F-43m InP containing 6.1×10²⁰ cm⁻³ of Al_In defects (3.12% of In sites), periodic doping, neutral charge state, lattice vectors held at pristine r2SCAN+rVV10 values, SOC off by TASK on r2SCAN geometries (remark: not checked against measurements) => band velocity relative to the undoped band's (corrected for the array's band folding, conduction band, at the level that one electron per dopant would reach) 0.98, spectral weight kept by the unfolded band (conduction band, at the level that one electron per dopant would reach) 98 %, share of the band on Al (conduction band, at the level that one electron per dopant would reach) 0.7 %, share of the band on the replaced atom before doping (conduction band, at the level that one electron per dopant would reach) 1.7 %
Cl-doped MgZnO₂ (Pmc2₁) with 1.56% of the O sites replaced by Cl (6.6×10²⁰ cm⁻³), ordered alloy, periodic array of neutral dopants, site beside 2 Mg and 2 Zn, at the undoped r2SCAN lattice, site symmetry m, no spin-orbit coupling by r2SCAN meta-GGA (remark: not checked against measurements; another form is close in energy, and other methods may prefer it) => band velocity relative to the undoped band's (corrected for the array's band folding, at the Fermi surface) 0.99, spectral weight kept by the unfolded band (at the Fermi surface) 98 %, share of the band on Cl (at the Fermi surface) 0.8 %, share of the band on the replaced atom before doping (at the Fermi surface) 1.0 %
In2O3 (Ia-3) with Te on 3.12% of the In sites (9.5×10²⁰ cm⁻³), periodic array of neutral dopants, site beside 6 O, at the undoped r2SCAN lattice, site symmetry 3, no spin-orbit coupling by HSE06 on r2SCAN geometries (remark: not checked against measurements; another form is close in energy, and other methods may prefer it) => band velocity relative to the undoped band's (corrected for the array's band folding, at the Fermi surface) 0.93, spectral weight kept by the unfolded band (at the Fermi surface) 86 %, share of the band on Te (at the Fermi surface) 2.8 %, share of the band on the replaced atom before doping (at the Fermi surface) 1.7 %
Se-doped GaAlAs₂ (P-4m2, 3.12% of As sites substituted, 6.8×10²⁰ cm⁻³), ordered alloy, periodically repeated neutral dopants, lattice constants fixed at the undoped r2SCAN values, no SOC by r2SCAN meta-GGA (remark: not checked against measurements) => band velocity relative to the undoped band's (corrected for the array's band folding, at the Fermi surface) 1.01, spectral weight kept by the unfolded band (at the Fermi surface) 95 %, share of the band on Se (at the Fermi surface) 2.7 %, share of the band on the replaced atom before doping (at the Fermi surface) 1.1 %
2H-WSe₂ (P63/mmc) substitutionally doped with carbon to 6.7×10²⁰ cm⁻³ (2.08% of the selenium sites), bulk layered material, ordered neutral dopants, lattice constants fixed at pristine r2SCAN+rVV10 values, SOC neglected by TASK on r2SCAN+rVV10 geometries (remark: not checked against measurements) => band velocity relative to the undoped band's (corrected for the array's band folding, valence band, at the level that one hole per dopant would reach) 0.70, spectral weight kept by the unfolded band (valence band, at the level that one hole per dopant would reach) 81 %, share of the band on C (valence band, at the level that one hole per dopant would reach) 1.3 %, share of the band on the replaced atom before doping (valence band, at the level that one hole per dopant would reach) 0.5 %
3C-SiC crystal (F-43m) with 1.5×10²¹ manganese atoms per cubic centimeter incorporated on 3.12% of its silicon sites, non-SOC calculation, ordered array of neutral impurities, host at its undoped r2SCAN lattice constants by r2SCAN meta-GGA (remark: not checked against measurements) => band velocity relative to the undoped band's (corrected for the array's band folding, conduction band, at the level that one electron per dopant would reach) 0.84, spectral weight kept by the unfolded band (conduction band, at the level that one electron per dopant would reach) 75 %, share of the band on Mn (conduction band, at the level that one electron per dopant would reach) 21 %, share of the band on the replaced atom before doping (conduction band, at the level that one electron per dopant would reach) 2.3 %
Mn-doped InGaZnO₄ (R3m, 11.1% of Zn sites substituted, 1.4×10²¹ cm⁻³), non-SOC calculation, crystal with distinct Ga and Zn layers, ordered array of charge-neutral dopants, undoped lattice constants from r2SCAN by HSE06 on r2SCAN geometries (remark: not checked against measurements) => band velocity relative to the undoped band's (corrected for the array's band folding, conduction band, at the level that one electron per dopant would reach) 1, spectral weight kept by the unfolded band (conduction band, at the level that one electron per dopant would reach) 99 %, share of the band on Mn (conduction band, at the level that one electron per dopant would reach) 0.6 %, share of the band on the replaced atom before doping (conduction band, at the level that one electron per dopant would reach) 0.9 %
Cl-doped anatase TiO₂ (I41/amd) with 1.56% of the O sites substituted (9.1×10²⁰ cm⁻³), periodic array of neutral dopants, undoped r2SCAN lattice, site symmetry m, no SOC by r2SCAN meta-GGA (remark: not checked against measurements; another form is close in energy, and other methods may prefer it) => band velocity relative to the undoped band's (corrected for the array's band folding, at the Fermi surface) 0.93, spectral weight kept by the unfolded band (at the Fermi surface) 92 %, share of the band on Cl (at the Fermi surface) 0.1 %, share of the band on the replaced atom before doping (at the Fermi surface) 0.1 %
GaAs (F-43m) with Al on 3.12% of the Ga sites (6.9×10²⁰ cm⁻³), periodic array of neutral dopants, at the undoped r2SCAN lattice, no spin-orbit coupling by r2SCAN meta-GGA (remark: not checked against measurements) => band velocity relative to the undoped band's (corrected for the array's band folding, conduction band, at the level that one electron per dopant would reach) 0.99, spectral weight kept by the unfolded band (conduction band, at the level that one electron per dopant would reach) 99 %, share of the band on Al (conduction band, at the level that one electron per dopant would reach) 0.7 %, share of the band on the replaced atom before doping (conduction band, at the level that one electron per dopant would reach) 1.9 %
rutile GeO2 (P42/mnm) with Cl on 1.04% of the O sites (7.5×10²⁰ cm⁻³), periodic array of neutral dopants, at the undoped r2SCAN lattice, no spin-orbit coupling by LAK on r2SCAN geometries (remark: not checked against measurements) => band velocity relative to the undoped band's (corrected for the array's band folding, at the Fermi surface) 0.98, spectral weight kept by the unfolded band (at the Fermi surface) 97 %, share of the band on Cl (at the Fermi surface) 1.0 %, share of the band on the replaced atom before doping (at the Fermi surface) 0.4 %
heavily tin-doped GaP (F-43m, 1.5×10²¹ dopant atoms/cm³ on 6.25% of the gallium sites), non-SOC calculation, ordered array of neutral impurities, host at its undoped r2SCAN lattice constants by r2SCAN meta-GGA (remark: not checked against measurements) => band velocity relative to the undoped band's (corrected for the array's band folding, at the Fermi surface) 0.99, spectral weight kept by the unfolded band (at the Fermi surface) 89 %, share of the band on Sn (at the Fermi surface) 12 %, share of the band on the replaced atom before doping (at the Fermi surface) 3.8 %
AlN (P63mc) with O on 6.25% of the N sites (3.0×10²¹ cm⁻³), periodic array of neutral dopants, at the undoped r2SCAN lattice, no spin-orbit coupling by TASK on r2SCAN geometries (remark: not checked against measurements; its carriers are neither clearly free nor bound) => band velocity relative to the undoped band's (corrected for the array's band folding, conduction band, at the level that one electron per dopant would reach) 0.98, spectral weight kept by the unfolded band (conduction band, at the level that one electron per dopant would reach) 88 %, share of the band on O (conduction band, at the level that one electron per dopant would reach) 4.9 %, share of the band on the replaced atom before doping (conduction band, at the level that one electron per dopant would reach) 1.2 %
heavily arsenic-doped GaN (P63mc, 6.25% of the nitrogen replaced, 2.7×10²¹ dopant atoms/cm³), non-SOC calculation, ordered array of neutral impurities, host at its undoped r2SCAN lattice constants by HSE06 on r2SCAN geometries (remark: not checked against measurements) => band velocity relative to the undoped band's (corrected for the array's band folding, conduction band, at the level that one electron per dopant would reach) 0.99, spectral weight kept by the unfolded band (conduction band, at the level that one electron per dopant would reach) 70 %, share of the band on As (conduction band, at the level that one electron per dopant would reach) 0.5 %, share of the band on the replaced atom before doping (conduction band, at the level that one electron per dopant would reach) 4.1 %